Relaxed structures from a DFT study of Cl at the Σ11 (113)[1-10] symmetric tilt grain boundary in bcc W

They can include metastable forms and reference structures, such as a clean host or a free molecule. Learned potentials proposed many of the starting structures, and made any amorphous part.

A periodic cell (W168), relaxed in r2SCAN with the first 21 atoms held:
168
Lattice="6.7224 7.4319 0 -6.7224 7.4319 0 0 0 27.399" pbc="T T T"
W -1.12 1.728 0.201
W -3.361 9.16 0.201
W 1.12 9.16 0.201
W -3.361 6.436 1.223
W 1.12 6.436 1.223
W 5.602 6.436 1.223
W -3.361 3.715 1.437
W 1.12 3.715 1.437
W -1.12 11.147 1.437
W 1.12 3.668 25.863
W -1.12 11.1 25.863
W 3.361 11.1 25.863
W -3.361 6.423 26.009
W 1.12 6.423 26.009
W 5.602 6.423 26.009
W -5.602 7.181 27.308
W -1.12 7.181 27.308
W 3.361 7.181 27.308
W -1.12 4.409 27.354
W 3.361 4.409 27.354
W 1.12 11.841 27.354
W -5.601 8.527 2.07
W -1.119 8.527 2.07
W 3.362 8.527 2.07
W -1.121 5.728 2.524
W 3.361 5.728 2.524
W 1.12 13.16 2.524
W -1.12 3.053 2.872
W -3.361 10.485 2.872
W 1.121 10.485 2.872
W -3.361 7.805 3.459
W 1.121 7.805 3.459
W 5.603 7.805 3.459
W -3.361 5.049 3.927
W 1.12 5.049 3.927
W -1.121 12.481 3.927
W 1.121 2.389 4.375
W -1.12 9.82 4.375
W 3.362 9.82 4.375
W -5.601 7.1 4.878
W -1.119 7.1 4.877
W 3.362 7.1 4.877
W -1.12 4.393 5.339
W 3.361 4.393 5.339
W 1.121 11.825 5.339
W -1.119 1.712 5.815
W -3.36 9.144 5.815
W 1.121 9.144 5.815
W -3.36 6.43 6.293
W 1.121 6.43 6.293
W 5.603 6.43 6.293
W -3.36 3.728 6.776
W 1.122 3.728 6.776
W -1.119 11.159 6.776
W -5.601 8.457 7.259
W -1.119 8.457 7.259
W 3.363 8.457 7.259
W -1.119 5.743 7.737
W 3.363 5.743 7.737
W 1.122 13.175 7.737
W -1.118 3.062 8.213
W -3.359 10.494 8.213
W 1.123 10.494 8.213
W -3.36 7.787 8.674
W 1.122 7.787 8.674
W 5.603 7.787 8.674
W -3.36 5.066 9.177
W 1.122 5.066 9.177
W -1.119 12.498 9.177
W 1.123 2.406 9.625
W -1.118 9.838 9.625
W 3.363 9.838 9.625
W -5.601 7.082 10.092
W -1.119 7.082 10.092
W 3.363 7.082 10.093
W -1.118 4.402 10.68
W 3.363 4.402 10.68
W 1.122 11.834 10.681
W -1.118 1.728 11.028
W -3.359 9.159 11.028
W 1.123 9.159 11.028
W -3.361 6.36 11.48
W 1.121 6.36 11.48
W 5.603 6.36 11.48
W -3.359 3.742 12.116
W 1.122 3.742 12.115
W -1.118 11.173 12.115
W -5.601 8.453 12.328
W -1.118 8.453 12.328
W 3.363 8.454 12.328
W -1.121 5.725 13.351
W 3.362 5.722 13.351
W 1.124 13.154 13.356
W -1.117 3.041 13.598
W -3.358 7.702 13.643
W 1.124 7.701 13.643
W 5.605 7.702 13.643
W -3.358 10.473 13.598
W 1.124 10.471 13.598
W -5.599 8.445 14.942
W -1.117 8.445 14.942
W 3.364 8.445 14.942
W -3.358 3.768 15.083
W 1.124 3.767 15.084
W -1.117 11.199 15.084
W -3.358 6.368 15.8
W 1.123 6.368 15.801
W 5.605 6.368 15.801
W -1.118 1.75 16.217
W -3.359 9.182 16.216
W 1.123 9.182 16.216
W -1.118 4.418 16.532
W 3.364 4.418 16.531
W 1.123 11.85 16.531
W -5.601 7.089 17.173
W -1.119 7.089 17.172
W 3.363 7.089 17.173
W 1.124 2.423 17.616
W -1.117 9.855 17.616
W 3.364 9.855 17.616
W -3.36 5.072 18.076
W 1.122 5.072 18.077
W -1.119 12.504 18.077
W -3.359 7.793 18.588
W 1.122 7.793 18.588
W 5.604 7.794 18.588
W -1.118 3.062 19.035
W -3.359 10.493 19.035
W 1.122 10.493 19.035
W -1.119 5.735 19.512
W 3.363 5.735 19.512
W 1.122 13.167 19.512
W -5.6 8.452 19.99
W -1.119 8.452 19.989
W 3.363 8.452 19.989
W -3.36 3.718 20.475
W 1.122 3.718 20.475
W -1.119 11.15 20.475
W -3.36 6.417 20.959
W 1.122 6.417 20.959
W 5.604 6.417 20.96
W -1.118 1.702 21.437
W -3.359 9.134 21.437
W 1.123 9.133 21.437
W -1.119 4.375 21.914
W 3.363 4.375 21.914
W 1.122 11.807 21.914
W -5.601 7.075 22.361
W -1.119 7.075 22.361
W 3.363 7.075 22.361
W 1.122 2.365 22.872
W -1.118 9.797 22.872
W 3.363 9.797 22.872
W -3.361 5.014 23.334
W 1.12 5.014 23.334
W -1.121 12.446 23.334
W -3.359 7.779 23.776
W 1.122 7.779 23.776
W 5.604 7.779 23.776
W -1.12 3.019 24.418
W -3.361 10.451 24.418
W 1.121 10.451 24.418
W -1.119 5.688 24.734
W 3.362 5.688 24.735
W 1.121 13.12 24.734
W -5.602 8.502 25.146
W -1.12 8.502 25.146
W 3.362 8.502 25.146

A periodic cell (ClW167), relaxed in r2SCAN with the first 21 atoms held:
168
Lattice="6.7224 7.4319 0 -6.7224 7.4319 0 0 0 27.399" pbc="T T T"
W -1.12 1.728 0.201
W -3.361 9.16 0.201
W 1.12 9.16 0.201
W -3.361 6.436 1.223
W 1.12 6.436 1.223
W 5.602 6.436 1.223
W -3.361 3.715 1.437
W 1.12 3.715 1.437
W -1.12 11.147 1.437
W 1.12 3.668 25.863
W -1.12 11.1 25.863
W 3.361 11.1 25.863
W -3.361 6.423 26.009
W 1.12 6.423 26.009
W 5.602 6.423 26.009
W -5.602 7.181 27.308
W -1.12 7.181 27.308
W 3.361 7.181 27.308
W -1.12 4.409 27.354
W 3.361 4.409 27.354
W 1.12 11.841 27.354
W -5.6 8.533 2.067
W -1.12 8.533 2.066
W 3.363 8.532 2.067
W -1.121 5.732 2.52
W 3.361 5.733 2.519
W 1.12 13.165 2.52
W -1.12 3.061 2.87
W -3.361 10.493 2.871
W 1.121 10.493 2.87
W -3.36 7.816 3.451
W 1.122 7.815 3.451
W 5.604 7.816 3.452
W -3.361 5.059 3.924
W 1.121 5.059 3.923
W -1.12 12.491 3.923
W 1.122 2.401 4.369
W -1.119 9.833 4.369
W 3.362 9.833 4.368
W -5.601 7.113 4.872
W -1.119 7.114 4.869
W 3.363 7.114 4.872
W -1.119 4.407 5.331
W 3.363 4.408 5.33
W 1.122 11.839 5.332
W -1.119 1.729 5.805
W -3.36 9.161 5.807
W 1.122 9.162 5.804
W -3.36 6.45 6.278
W 1.123 6.448 6.278
W 5.605 6.447 6.28
W -3.36 3.744 6.769
W 1.123 3.743 6.769
W -1.119 11.177 6.77
W -5.601 8.479 7.249
W -1.119 8.479 7.245
W 3.365 8.478 7.244
W -1.119 5.766 7.717
W 3.364 5.761 7.726
W 1.121 13.193 7.725
W -1.116 3.085 8.205
W -3.355 10.515 8.2
W 1.119 10.514 8.202
W 1.117 7.815 8.648
W -3.359 7.812 8.655
W 5.602 7.814 8.655
W -3.363 5.087 9.146
W 1.133 5.092 9.156
W -1.12 12.529 9.164
W 1.135 2.431 9.623
W -1.12 9.866 9.621
W 3.355 9.859 9.62
W -5.595 7.104 10.069
W -1.117 7.097 10.069
W 3.357 7.108 10.067
W -1.097 4.408 10.628
W 3.378 4.433 10.705
W 1.105 11.858 10.693
W -1.118 1.753 11.024
W -3.356 9.202 11.012
W 1.117 9.183 11.013
W -3.392 6.4 11.416
W 1.137 6.382 11.426
W 5.598 6.387 11.445
W 1.142 3.764 12.14
W 3.309 11.172 12.089
W -1.117 11.21 12.161
W -5.596 8.449 12.305
W 3.348 8.443 12.306
W -1.116 8.484 12.308
W -1.034 2.973 13.643
Cl -2.166 5.282 13.636
W 1.121 7.714 13.616
W 5.591 7.715 13.607
W -3.381 7.751 13.618
W -3.345 10.452 13.649
W 1.094 10.454 13.649
W 3.341 5.694 13.897
W 1.041 13.148 13.919
W -5.597 8.448 14.931
W 3.348 8.444 14.922
W -1.115 8.452 14.942
W 1.13 3.735 15.143
W -1.123 11.152 15.144
W 3.321 11.154 15.182
W -3.379 6.378 15.822
W 1.123 6.36 15.811
W 5.594 6.356 15.768
W -1.123 1.717 16.23
W 1.119 9.145 16.241
W -3.361 9.16 16.246
W -1.101 4.379 16.645
W 3.369 4.382 16.585
W 1.107 11.815 16.586
W -5.601 7.063 17.16
W -1.117 7.06 17.184
W 3.351 7.065 17.159
W 1.127 2.382 17.639
W -1.121 9.815 17.647
W 3.355 9.815 17.638
W -3.367 5.045 18.103
W 1.128 5.047 18.096
W -1.125 12.485 18.082
W -3.367 7.765 18.598
W 1.12 7.771 18.606
W 5.597 7.766 18.59
W -1.122 3.04 19.05
W -3.36 10.472 19.057
W 1.117 10.472 19.053
W -1.122 5.722 19.541
W 3.361 5.717 19.524
W 1.116 13.15 19.523
W -5.607 8.43 19.997
W -1.121 8.433 20.006
W 3.364 8.43 20
W 1.121 3.7 20.489
W -1.121 11.134 20.486
W 3.361 11.133 20.488
W -3.363 6.401 20.97
W 1.122 6.399 20.97
W 5.602 6.398 20.965
W -1.121 1.685 21.446
W -3.361 9.117 21.447
W 1.121 9.119 21.45
W -1.121 4.359 21.927
W 3.362 4.362 21.926
W 1.12 11.793 21.925
W -5.603 7.062 22.371
W -1.12 7.062 22.377
W 3.362 7.062 22.372
W 1.122 2.352 22.877
W -1.12 9.785 22.88
W 3.361 9.784 22.878
W -3.363 5.003 23.342
W 1.12 5.002 23.343
W -1.122 12.435 23.34
W -3.361 7.769 23.78
W 1.121 7.769 23.781
W 5.603 7.769 23.779
W -1.121 3.01 24.425
W -3.362 10.443 24.426
W 1.12 10.443 24.427
W -1.12 5.683 24.738
W 3.362 5.683 24.74
W 1.121 13.114 24.739
W -5.603 8.498 25.149
W 3.36 8.499 25.149
W -1.122 8.499 25.151

A slab (ClW168), relaxed in r2SCAN with the first 21 atoms held:
169
Lattice="6.7224 7.4319 0 -6.7224 7.4319 0 0 0 39.17" pbc="T T F"
W 1.121 3.664 18.841
W -1.119 11.096 18.841
W 3.362 11.096 18.841
W -3.36 6.414 18.988
W 1.121 6.414 18.988
W 5.603 6.414 18.988
W -1.119 4.424 20.33
W 3.362 4.424 20.33
W -5.601 7.197 20.283
W -1.119 7.197 20.283
W 3.362 7.197 20.283
W 1.121 11.856 20.33
W -1.119 1.74 20.555
W -3.36 9.172 20.555
W 1.121 9.172 20.555
W -3.36 6.46 21.599
W 1.121 6.46 21.599
W 5.603 6.46 21.599
W -3.36 3.738 21.802
W 1.121 3.738 21.802
W -1.119 11.17 21.802
W -3.362 7.711 6.496
W 1.12 7.711 6.496
W 5.601 7.711 6.496
W -1.121 2.937 6.928
W -3.362 10.369 6.928
W 1.12 10.369 6.928
W -1.121 5.653 7.333
W 3.361 5.652 7.333
W 1.12 13.085 7.333
W -5.603 8.39 7.702
W -1.121 8.39 7.702
W 3.361 8.39 7.701
W 1.12 3.68 8.152
W -1.121 11.112 8.152
W 3.361 11.112 8.152
W -3.362 6.399 8.644
W 1.12 6.399 8.644
W 5.602 6.399 8.644
W -1.12 1.703 9.162
W -3.361 9.135 9.162
W 1.121 9.135 9.162
W -1.121 4.402 9.631
W 3.361 4.403 9.631
W 1.12 11.834 9.631
W -5.603 7.092 10.118
W -1.121 7.092 10.118
W 3.361 7.092 10.118
W 1.12 2.356 10.575
W -1.121 9.788 10.574
W 3.361 9.788 10.574
W -3.362 5.04 11.064
W 1.12 5.041 11.064
W -1.121 12.472 11.064
W -3.362 7.742 11.547
W 1.119 7.742 11.547
W 5.601 7.742 11.547
W -1.121 3.017 12.025
W -3.362 10.449 12.025
W 1.12 10.449 12.025
W -1.121 5.715 12.502
W 3.361 5.715 12.502
W 1.12 13.147 12.502
W -5.602 8.424 12.968
W -1.121 8.424 12.968
W 3.361 8.424 12.968
W 1.12 3.69 13.445
W -1.12 11.122 13.445
W 3.361 11.122 13.445
W -3.362 6.392 13.921
W 1.12 6.392 13.921
W 5.601 6.392 13.921
W -1.121 1.677 14.409
W -3.361 9.109 14.409
W 1.12 9.109 14.409
W -1.121 4.356 14.892
W 3.361 4.356 14.892
W 1.12 11.788 14.892
W -5.603 7.057 15.341
W -1.121 7.057 15.341
W 3.361 7.057 15.341
W 1.12 2.345 15.847
W -1.121 9.777 15.847
W 3.361 9.777 15.847
W -3.362 4.992 16.31
W 1.12 4.992 16.31
W -1.121 12.424 16.31
W -3.362 7.755 16.746
W 1.12 7.755 16.746
W 5.601 7.755 16.746
W -1.12 3.001 17.401
W -3.361 10.433 17.401
W 1.121 10.433 17.401
W -1.12 5.676 17.714
W 3.361 5.677 17.714
W 1.121 13.109 17.714
W -5.602 8.495 18.118
W -1.121 8.495 18.118
W 3.361 8.495 18.119
W -5.601 8.553 22.445
W -1.12 8.553 22.444
W 3.362 8.553 22.444
W -1.12 5.755 22.9
W 3.361 5.755 22.9
W 1.121 13.188 22.9
W -1.119 3.084 23.247
W -3.361 10.516 23.247
W 1.121 10.516 23.247
W -3.361 7.843 23.83
W 1.121 7.843 23.83
W 5.603 7.843 23.83
W -3.361 5.088 24.304
W 1.121 5.089 24.305
W -1.121 12.52 24.304
W 1.121 2.431 24.748
W -1.121 9.861 24.747
W 3.364 9.861 24.747
W -5.602 7.143 25.26
W -1.12 7.144 25.257
W 3.362 7.144 25.257
W -1.119 4.436 25.72
W 3.361 4.436 25.72
W 1.121 11.865 25.716
W -1.119 1.758 26.19
W -3.362 9.19 26.19
W 1.121 9.189 26.188
W -3.361 6.476 26.657
W 1.121 6.478 26.658
W 5.603 6.476 26.657
W -3.36 3.773 27.145
W 1.121 3.776 27.148
W -1.121 11.205 27.145
W -5.602 8.506 27.631
W -1.123 8.5 27.625
W 3.365 8.5 27.626
W -1.12 5.8 28.105
W 3.361 5.8 28.105
W 1.121 13.239 28.113
W -1.114 3.118 28.593
W 1.121 10.546 28.585
W -3.367 10.55 28.593
W -3.366 7.856 29.049
W 1.121 7.857 29.045
W 5.608 7.856 29.048
W -3.358 5.163 29.535
W 1.12 5.163 29.539
W -1.124 12.594 29.535
W 1.121 2.469 30.019
W -1.125 9.894 29.999
W 3.367 9.894 29.999
W -5.602 7.129 30.51
W -1.131 7.162 30.522
W 3.371 7.161 30.522
W -1.108 4.441 31.021
W 3.35 4.441 31.02
W 1.121 11.853 31.003
W -1.102 1.719 31.455
W -3.377 9.151 31.456
W 1.121 9.154 31.464
W -3.414 6.41 31.817
W 1.121 6.437 31.829
W 5.655 6.41 31.818
W -1.117 11.122 32.23
W 3.358 11.122 32.23
W 1.12 3.78 32.305
W -1.12 8.474 32.666
W 3.363 8.474 32.665
W -5.601 8.571 32.73
Cl 1.122 2.723 34.583

A slab (ClW168), relaxed in r2SCAN with the first 21 atoms held:
169
Lattice="6.7224 7.4319 0 -6.7224 7.4319 0 0 0 39.17" pbc="T T F"
W 1.121 3.664 18.841
W -1.119 11.096 18.841
W 3.362 11.096 18.841
W -3.36 6.414 18.988
W 1.121 6.414 18.988
W 5.603 6.414 18.988
W -1.119 4.424 20.33
W 3.362 4.424 20.33
W -5.601 7.197 20.283
W -1.119 7.197 20.283
W 3.362 7.197 20.283
W 1.121 11.856 20.33
W -1.119 1.74 20.555
W -3.36 9.172 20.555
W 1.121 9.172 20.555
W -3.36 6.46 21.599
W 1.121 6.46 21.599
W 5.603 6.46 21.599
W -3.36 3.738 21.802
W 1.121 3.738 21.802
W -1.119 11.17 21.802
W -3.362 7.71 6.496
W 1.119 7.711 6.496
W 5.601 7.711 6.496
W -1.121 2.937 6.928
W -3.362 10.368 6.928
W 1.119 10.369 6.928
W -1.121 5.652 7.333
W 3.361 5.652 7.333
W 1.12 13.084 7.333
W -5.603 8.39 7.701
W -1.121 8.39 7.701
W 3.361 8.39 7.701
W 1.12 3.68 8.152
W -1.121 11.112 8.152
W 3.361 11.112 8.152
W -3.362 6.399 8.644
W 1.12 6.399 8.644
W 5.602 6.399 8.644
W -1.12 1.702 9.162
W -3.361 9.134 9.162
W 1.121 9.134 9.162
W -1.121 4.402 9.631
W 3.361 4.402 9.631
W 1.12 11.834 9.631
W -5.603 7.091 10.118
W -1.121 7.091 10.118
W 3.36 7.091 10.118
W 1.12 2.356 10.574
W -1.121 9.787 10.574
W 3.361 9.787 10.574
W -3.362 5.04 11.064
W 1.12 5.04 11.064
W -1.121 12.472 11.064
W -3.362 7.742 11.547
W 1.119 7.742 11.547
W 5.601 7.742 11.547
W -1.121 3.017 12.025
W -3.362 10.449 12.025
W 1.12 10.449 12.025
W -1.121 5.715 12.502
W 3.36 5.715 12.502
W 1.12 13.147 12.502
W -5.602 8.424 12.968
W -1.121 8.424 12.968
W 3.361 8.424 12.968
W 1.12 3.69 13.445
W -1.121 11.122 13.445
W 3.361 11.122 13.445
W -3.362 6.391 13.921
W 1.12 6.391 13.921
W 5.601 6.391 13.921
W -1.121 1.676 14.409
W -3.361 9.108 14.409
W 1.12 9.108 14.409
W -1.121 4.355 14.892
W 3.36 4.355 14.892
W 1.12 11.787 14.892
W -5.603 7.057 15.341
W -1.121 7.057 15.341
W 3.36 7.057 15.341
W 1.12 2.345 15.847
W -1.121 9.777 15.847
W 3.361 9.777 15.847
W -3.362 4.992 16.31
W 1.12 4.992 16.31
W -1.121 12.424 16.31
W -3.362 7.754 16.746
W 1.12 7.754 16.746
W 5.601 7.754 16.746
W -1.12 3.001 17.401
W -3.361 10.433 17.401
W 1.121 10.433 17.401
W -1.12 5.676 17.714
W 3.362 5.676 17.714
W 1.121 13.108 17.714
W -5.602 8.495 18.118
W -1.121 8.495 18.119
W 3.361 8.495 18.119
W -5.601 8.553 22.443
W -1.119 8.552 22.445
W 3.362 8.552 22.445
W -1.12 5.755 22.901
W 3.361 5.755 22.901
W 1.121 13.188 22.902
W -1.12 3.084 23.244
W -3.361 10.516 23.244
W 1.121 10.516 23.245
W -3.36 7.843 23.83
W 1.121 7.843 23.831
W 5.602 7.843 23.83
W -3.36 5.088 24.303
W 1.12 5.089 24.304
W -1.122 12.519 24.303
W 1.121 2.43 24.749
W -1.119 9.862 24.747
W 3.362 9.862 24.747
W -5.602 7.141 25.254
W -1.12 7.144 25.259
W 3.361 7.144 25.259
W -1.12 4.436 25.72
W 3.362 4.437 25.72
W 1.121 11.867 25.717
W -1.119 1.757 26.187
W -3.361 9.189 26.187
W 1.121 9.19 26.188
W -3.361 6.479 26.659
W 1.121 6.478 26.663
W 5.602 6.479 26.659
W -3.361 3.775 27.145
W 1.121 3.779 27.142
W -1.121 11.207 27.145
W -5.602 8.508 27.63
W -1.119 8.501 27.627
W 3.361 8.501 27.627
W -1.112 5.801 28.11
W 3.354 5.801 28.11
W 1.121 13.234 28.106
W -1.118 3.116 28.591
W -3.363 10.548 28.591
W 1.121 10.55 28.588
W -3.357 7.853 29.044
W 5.598 7.853 29.044
W 1.121 7.858 29.055
W -3.358 5.167 29.531
W -1.124 12.599 29.531
W 1.12 5.151 29.555
W 1.121 2.436 29.973
W -1.118 9.896 30.003
W 3.36 9.896 30.003
W -5.602 7.158 30.522
W -1.109 7.158 30.536
W 3.35 7.158 30.536
W -1.111 4.422 30.996
W 3.354 4.422 30.996
W 1.121 11.885 31.01
W -1.107 1.73 31.454
W -3.373 9.162 31.454
W 1.121 9.164 31.474
W -3.353 6.407 31.823
W 5.594 6.408 31.823
W 1.122 6.484 31.868
W -3.353 3.707 32.229
W -1.129 11.139 32.229
W 1.119 3.689 32.333
W -5.602 8.527 32.666
W -1.144 8.515 32.679
W 3.384 8.515 32.679
Cl 1.121 5.37 34.102

A slab (ClW168), relaxed in r2SCAN with the first 21 atoms held:
169
Lattice="6.7224 7.4319 0 -6.7224 7.4319 0 0 0 39.17" pbc="T T F"
W 1.121 3.664 18.841
W -1.119 11.096 18.841
W 3.362 11.096 18.841
W -3.36 6.414 18.988
W 1.121 6.414 18.988
W 5.603 6.414 18.988
W -1.119 4.424 20.33
W 3.362 4.424 20.33
W -5.601 7.197 20.283
W -1.119 7.197 20.283
W 3.362 7.197 20.283
W 1.121 11.856 20.33
W -1.119 1.74 20.555
W -3.36 9.172 20.555
W 1.121 9.172 20.555
W -3.36 6.46 21.599
W 1.121 6.46 21.599
W 5.603 6.46 21.599
W -3.36 3.738 21.802
W 1.121 3.738 21.802
W -1.119 11.17 21.802
Cl 0.1 6.096 4.928
W -3.365 7.743 6.488
W 1.04 7.685 6.463
W 5.609 7.723 6.486
W -1.116 2.911 6.93
W -3.368 10.376 6.944
W 1.121 10.369 6.926
W -1.107 5.646 7.266
W 1.124 13.086 7.341
W 3.359 5.644 7.35
W -5.592 8.386 7.696
W -1.128 8.416 7.732
W 3.348 8.393 7.684
W 3.367 11.116 8.146
W 1.119 3.669 8.174
W -1.119 11.126 8.16
W -3.35 6.4 8.628
W 1.114 6.397 8.647
W 5.598 6.404 8.639
W -1.122 1.697 9.165
W -3.365 9.136 9.175
W 1.128 9.137 9.157
W -1.121 4.403 9.625
W 3.36 4.405 9.639
W 1.124 11.835 9.629
W -5.603 7.092 10.118
W -1.123 7.083 10.112
W 3.359 7.097 10.115
W 1.119 2.356 10.575
W -1.119 9.787 10.577
W 3.363 9.787 10.569
W -3.358 5.041 11.058
W 1.117 5.041 11.069
W -1.12 12.473 11.064
W -3.362 7.74 11.547
W 1.12 7.742 11.545
W 5.601 7.741 11.545
W -1.123 3.016 12.022
W -3.36 10.449 12.03
W 1.121 10.45 12.023
W -1.122 5.714 12.501
W 3.36 5.716 12.501
W 1.122 13.146 12.5
W -5.602 8.423 12.969
W -1.121 8.423 12.967
W 3.36 8.425 12.967
W 1.12 3.689 13.446
W -1.12 11.122 13.447
W 3.362 11.121 13.443
W -3.362 6.391 13.921
W 1.12 6.392 13.922
W 5.602 6.392 13.921
W -1.12 1.676 14.408
W -3.361 9.108 14.409
W 1.121 9.109 14.408
W -1.121 4.355 14.891
W 3.36 4.355 14.893
W 1.12 11.788 14.892
W -5.602 7.056 15.341
W -1.121 7.057 15.341
W 3.36 7.057 15.341
W 1.12 2.345 15.847
W -1.121 9.777 15.846
W 3.361 9.777 15.846
W -3.362 4.992 16.309
W 1.119 4.993 16.31
W -1.121 12.424 16.31
W -3.362 7.754 16.745
W 1.12 7.755 16.746
W 5.601 7.754 16.745
W -1.12 3.001 17.401
W -3.361 10.433 17.4
W 1.121 10.433 17.401
W -1.121 5.676 17.713
W 3.361 5.677 17.714
W 1.121 13.109 17.714
W -5.602 8.495 18.118
W -1.121 8.495 18.118
W 3.361 8.495 18.118
W -5.601 8.553 22.445
W -1.12 8.553 22.444
W 3.362 8.553 22.444
W -1.12 5.755 22.901
W 3.361 5.755 22.9
W 1.121 13.187 22.901
W -1.12 3.085 23.246
W -3.361 10.517 23.246
W 1.121 10.516 23.246
W -3.361 7.844 23.831
W 1.121 7.844 23.831
W 5.603 7.844 23.831
W -3.361 5.089 24.305
W 1.12 5.089 24.305
W -1.12 12.521 24.305
W 1.121 2.432 24.748
W -1.119 9.863 24.748
W 3.362 9.864 24.748
W -5.602 7.146 25.259
W -1.12 7.146 25.259
W 3.361 7.146 25.259
W -1.12 4.437 25.72
W 3.361 4.437 25.719
W 1.121 11.869 25.72
W -1.12 1.759 26.189
W -3.361 9.191 26.189
W 1.121 9.191 26.189
W -3.361 6.479 26.659
W 1.121 6.479 26.659
W 5.602 6.479 26.659
W -3.361 3.775 27.146
W 1.12 3.775 27.146
W -1.12 11.207 27.146
W -5.602 8.502 27.627
W -1.12 8.502 27.627
W 3.361 8.502 27.627
W -1.12 5.801 28.106
W 3.361 5.801 28.106
W 1.121 13.233 28.106
W -1.12 3.119 28.59
W -3.361 10.551 28.59
W 1.121 10.551 28.59
W -3.361 7.858 29.047
W 1.12 7.858 29.047
W 5.602 7.858 29.047
W -3.361 5.167 29.536
W 1.12 5.167 29.536
W -1.121 12.599 29.536
W 1.121 2.466 30.006
W -1.12 9.899 30.006
W 3.362 9.898 30.006
W -5.602 7.162 30.525
W -1.121 7.162 30.525
W 3.361 7.162 30.525
W -1.12 4.444 31.016
W 3.362 4.444 31.016
W 1.121 11.876 31.016
W -1.12 1.723 31.466
W -3.361 9.155 31.466
W 1.121 9.155 31.466
W -3.361 6.417 31.832
W 1.121 6.418 31.832
W 5.602 6.418 31.832
W 1.12 3.703 32.239
W -1.121 11.135 32.239
W 3.361 11.135 32.239
W -5.602 8.48 32.672
W -1.12 8.48 32.672
W 3.361 8.48 32.672

A slab (ClW167), relaxed in r2SCAN with the first 21 atoms held:
168
Lattice="6.7224 7.4319 0 -6.7224 7.4319 0 0 0 39.17" pbc="T T F"
W 1.121 3.664 18.841
W -1.119 11.096 18.841
W 3.362 11.096 18.841
W -3.36 6.414 18.988
W 1.121 6.414 18.988
W 5.603 6.414 18.988
W -1.119 4.424 20.33
W 3.362 4.424 20.33
W -5.601 7.197 20.283
W -1.119 7.197 20.283
W 3.362 7.197 20.283
W 1.121 11.856 20.33
W -1.119 1.74 20.555
W -3.36 9.172 20.555
W 1.121 9.172 20.555
W -3.36 6.46 21.599
W 1.121 6.46 21.599
W 5.603 6.46 21.599
W -3.36 3.738 21.802
W 1.121 3.738 21.802
W -1.119 11.17 21.802
W -3.362 7.711 6.495
W 1.12 7.711 6.496
W 5.601 7.711 6.495
W -1.121 2.937 6.928
W -3.362 10.369 6.928
W 1.12 10.369 6.928
W -1.121 5.652 7.333
W 3.361 5.652 7.333
W 1.12 13.084 7.333
W -5.602 8.39 7.701
W -1.121 8.39 7.701
W 3.361 8.39 7.701
W 1.12 3.68 8.151
W -1.121 11.112 8.151
W 3.361 11.112 8.151
W -3.362 6.399 8.643
W 1.12 6.399 8.643
W 5.602 6.399 8.643
W -1.12 1.703 9.162
W -3.361 9.135 9.162
W 1.121 9.134 9.162
W -1.12 4.402 9.63
W 3.361 4.402 9.63
W 1.12 11.834 9.63
W -5.603 7.092 10.118
W -1.121 7.092 10.118
W 3.361 7.092 10.118
W 1.12 2.356 10.574
W -1.121 9.788 10.574
W 3.361 9.788 10.574
W -3.362 5.04 11.064
W 1.12 5.04 11.064
W -1.121 12.472 11.064
W -3.362 7.742 11.547
W 1.12 7.742 11.547
W 5.601 7.742 11.547
W -1.121 3.017 12.025
W -3.362 10.449 12.025
W 1.12 10.449 12.025
W -1.121 5.715 12.502
W 3.361 5.715 12.502
W 1.12 13.147 12.502
W -5.602 8.424 12.968
W -1.121 8.424 12.968
W 3.361 8.424 12.968
W 1.12 3.69 13.445
W -1.12 11.122 13.445
W 3.361 11.122 13.445
W -3.362 6.392 13.921
W 1.12 6.391 13.921
W 5.601 6.392 13.921
W -1.121 1.677 14.408
W -3.361 9.109 14.408
W 1.12 9.108 14.408
W -1.121 4.356 14.892
W 3.361 4.356 14.892
W 1.12 11.788 14.892
W -5.603 7.057 15.341
W -1.121 7.057 15.341
W 3.361 7.057 15.341
W 1.12 2.345 15.846
W -1.121 9.777 15.846
W 3.361 9.777 15.846
W -3.362 4.992 16.31
W 1.12 4.992 16.31
W -1.121 12.424 16.31
W -3.362 7.754 16.746
W 1.12 7.754 16.745
W 5.601 7.755 16.745
W -1.12 3.001 17.4
W -3.361 10.433 17.401
W 1.121 10.433 17.401
W -1.12 5.676 17.714
W 3.362 5.676 17.714
W 1.121 13.109 17.713
W -5.602 8.495 18.118
W -1.12 8.495 18.118
W 3.361 8.495 18.118
W -5.601 8.552 22.446
W -1.12 8.554 22.442
W 3.363 8.554 22.442
W -1.121 5.755 22.9
W 3.362 5.755 22.899
W 1.12 13.189 22.9
W -1.119 3.083 23.244
W -3.362 10.516 23.244
W 1.122 10.519 23.246
W -3.361 7.842 23.83
W 1.121 7.843 23.828
W 5.603 7.842 23.83
W -3.36 5.088 24.306
W 1.12 5.086 24.304
W -1.12 12.521 24.307
W -1.121 9.861 24.747
W 3.364 9.862 24.747
W 1.121 2.429 24.75
W -5.601 7.142 25.262
W -1.121 7.145 25.253
W 3.363 7.145 25.253
W -1.119 4.436 25.715
W 3.362 4.437 25.715
W 1.121 11.869 25.714
W -1.121 1.756 26.188
W -3.359 9.188 26.188
W 1.121 9.19 26.181
W -3.365 6.478 26.662
W 1.121 6.478 26.652
W 5.607 6.478 26.662
W -3.367 3.773 27.145
W 1.121 3.77 27.149
W -1.113 11.205 27.145
W -5.601 8.512 27.636
W -1.123 8.499 27.621
W 3.364 8.499 27.621
W -1.119 5.801 28.097
W 3.361 5.8 28.097
W 1.121 13.25 28.132
W -1.109 3.119 28.58
W -3.373 10.551 28.58
W 1.121 10.554 28.579
W 1.12 7.862 29.038
W -3.36 7.859 29.058
W 5.602 7.859 29.057
W -3.353 5.162 29.537
W 1.12 5.151 29.515
W -1.128 12.594 29.536
W -1.128 9.889 30.001
W 3.371 9.888 30.002
W 1.122 2.436 30.062
W -1.106 7.146 30.514
W 3.347 7.146 30.513
W -5.602 7.16 30.546
W -1.105 4.433 31.003
W 3.348 4.433 31.003
W 1.12 11.872 31.009
W -1.165 1.687 31.392
W -3.316 9.118 31.392
W 1.121 9.177 31.453
W -3.346 6.411 31.796
W 1.12 6.404 31.809
W 5.589 6.412 31.796
W -1.119 11.12 32.232
W 3.359 11.12 32.232
W 1.121 3.825 32.322
W -1.122 8.496 32.66
W 3.365 8.493 32.659
Cl 1.123 3.012 34.453
